{"formula": "Ti2SnPtSe8", "sg": "C2/m", "case": "sheet, 1 layer", "xc": "rev-vdW-DF2", "density of states within about 0.2 eV of the Fermi level [states/eV per atom]": 0.223}